reaction Co(Me-amd)2* → Co(Me-amd)* + Me-amd* on Co/Si-terminated CoSi(100) precovered with 2.6 N(CH3)2 per nm², 1.56 nm² cell, Me-amd: N,N'-dimethylacetamidinate by r²SCAN+rVV10//rev-vdW-DF2 (remark: the same calculation in rev-vdW-DF2 missed its lab check on clean surfaces' barriers; a lower path may have been missed; DFT didn't follow the whole path; the slab's lower magnetic state isn't used; may be bound too weakly, as this method favours another spin) => apparent activation energy relative to the gas-phase reactant -2.70 eV
reaction Ru(CH2CHCH2)2(cod)* → Ru(cyclo[CCH2CH2CHCHCH2CH2CH])(CH2CHCH2)2* + H* on Ru(0001) precovered with 10.1 H per nm², 1.59 nm² cell, cod: 1,5-cyclooctadiene by RPBE//rev-vdW-DF2 (remark: the search may have missed a lower arrangement of the layer; any barrier to entering the layer is left out) => apparent activation energy relative to the gas-phase reactant 2.46 eV
reaction Ir(Me-amd)(CO)2* → Ir(Me-amd)(CO)* + CO* on Ir(111) precovered with 11.2 Al per nm², 1.61 nm² cell, Me-amd: N,N'-dimethylacetamidinate by RPBE//rev-vdW-DF2 (remark: the barrier may be far too high, as the path may not begin at the reactant's lowest pose; the surface itself rearranges; the search may have missed a lower arrangement of the layer) => apparent activation energy relative to the gas-phase reactant -0.37 eV
O elimination from adsorbed MoO2(acac)2, giving MoO(acac)2* and O*, on Mo(110) at an B precoverage of 24.0 nm⁻², 1.75 nm² cell, acac: acetylacetonate by r²SCAN+rVV10//rev-vdW-DF2 (remark: the same calculation in rev-vdW-DF2 missed its lab check on clean surfaces' barriers; the barrier may be too high, as the path starts above the reactants' lowest state; the search may have missed a lower arrangement of the layer) => apparent activation energy relative to the gas-phase reactant -1.70 eV